TbSF [P4/nmm] was studied in DFT (r2SCAN), where its energy of formation equals -3.38 eV per atom.